First-principles data

rutile TiO<sub>2</sub>, biaxially strained by +3% in the (100) plane, cell otherwise fixed
functional: PET-MAD-S 1.6 (machine-learned potential)
lowest zone-center optical phonon frequency (negative if imaginary): -229.3 cm^-1

MgZnTe2 (P-4m2), +3% biaxial strain in the (001) plane, other dimensions held
functional: PBEsol
lowest zone-center optical phonon frequency (negative if imaginary): 57.63 cm^-1

HfSSe (P3m1)
functional: rev-vdW-DF2
lowest zone-center optical phonon frequency (negative if imaginary): 106.6 cm^-1

PtAgCu<sub>4</sub> (Pm)
functional: EAM (force field)
lowest zone-center optical phonon frequency (negative if imaginary): 41.76 cm^-1

TiS<sub>2</sub>, freestanding sheet
functional: PBEsol
lowest zone-center optical phonon frequency (negative if imaginary): 178.6 cm^-1

wurtzite InSb (P6<sub>3</sub>mc), (0001)-plane biaxial strain: -0.5%
functional: PBEsol
lowest zone-center optical phonon frequency (negative if imaginary): 28.55 cm^-1

MgCdZn<sub>2</sub>S<sub>4</sub> (P3m1)
functional: PBE
lowest zone-center optical phonon frequency (negative if imaginary): 44.07 cm^-1

1T-SnSSe, (0001)-plane biaxial strain: -1.5%
functional: LDA
lowest zone-center optical phonon frequency (negative if imaginary): 150.3 cm^-1

ScLuO<sub>3</sub> (P3m1), at 10 GPa
functional: PBEsol
lowest zone-center optical phonon frequency (negative if imaginary): 163.8 cm^-1

SiO<sub>2</sub> (Imma), (100)-plane biaxial strain: +0.8%
functional: non-SCC DFTB (tight binding)
lowest zone-center optical phonon frequency (negative if imaginary): -65.82 cm^-1

Sn2SSe (P4/mmm), -0.8% uniaxial strain along [100]
functional: r2SCAN
lowest zone-center optical phonon frequency (negative if imaginary): -118.7 cm^-1

CuIr (P4/mmm)
functional: SevenNet-l3i5 (machine-learned potential)
lowest zone-center optical phonon frequency (negative if imaginary): 99.45 cm^-1

RbKMnF<sub>4</sub> (I4mm)
functional: CHGNet 0.3.0+D3(BJ) (machine-learned potential)
lowest zone-center optical phonon frequency (negative if imaginary): 69.40 cm^-1

hexagonal-diamond Ge (P63/mmc)
functional: r2SCAN
lowest zone-center optical phonon frequency (negative if imaginary): 54.84 cm^-1

ordered In<sub>0.25</sub>Ga<sub>0.75</sub>Te (P3m1)
functional: PET-OMat-S+D3(BJ) (machine-learned potential)
lowest zone-center optical phonon frequency (negative if imaginary): 19.96 cm^-1

Li<sub>3</sub>Sb (Fm-3m)
functional: revPBE+D3(BJ)
lowest zone-center optical phonon frequency (negative if imaginary): 227.2 cm^-1

NiAg<sub>3</sub> (P4/mmm), under uniaxial strain of -1.5% in the [110] direction, other dimensions fixed
functional: EAM (force field)
lowest zone-center optical phonon frequency (negative if imaginary): 84.00 cm^-1

Mg7ZnSe6Te2 (Amm2)
functional: PET-OMat-S (machine-learned potential)
lowest zone-center optical phonon frequency (negative if imaginary): 40.15 cm^-1

In<sub>4</sub>NPAs<sub>2</sub> (R3m)
functional: PET-OMat-S (machine-learned potential)
lowest zone-center optical phonon frequency (negative if imaginary): 36.03 cm^-1

ScCuTe<sub>2</sub> (P3m1)
functional: PBE
lowest zone-center optical phonon frequency (negative if imaginary): 66.91 cm^-1

AlHg (P-6m2)
functional: PET-MAD-S 1.6 (machine-learned potential)
remark: doubtful: it relaxed to a cell whose proportions differ from the given one's by over 8%
lowest zone-center optical phonon frequency (negative if imaginary): 100.4 cm^-1

RbCdF<sub>3</sub> (Pm-3m), (110)-plane biaxial strain: -1.5%
functional: PBE
lowest zone-center optical phonon frequency (negative if imaginary): 51.37 cm^-1
relative permittivity ε<sub>r</sub> (electronic contribution, averaged over directions): 2.394
zero-frequency electronic refractive index (directional average): 1.547

NiAs-type BaO (P6<sub>3</sub>/mmc), (0001)-plane biaxial strain: -0.5%
functional: r2SCAN
lowest zone-center optical phonon frequency (negative if imaginary): 80.23 cm^-1
relative permittivity ε<sub>r</sub> (electronic contribution, averaged over directions): 4.189
zero-frequency electronic refractive index (directional average): 2.047
optical birefringence (extraordinary minus ordinary): 0.051
experimental value: unstrained BaO (Fm-3m): electronic permittivity 3.9 (square of refractive index); unstrained BaO (rock salt, Fm-3m): refractive index 1.93

beta-Ge<sub>3</sub>N<sub>4</sub>
functional: r2SCAN
lowest zone-center optical phonon frequency (negative if imaginary): 112.6 cm^-1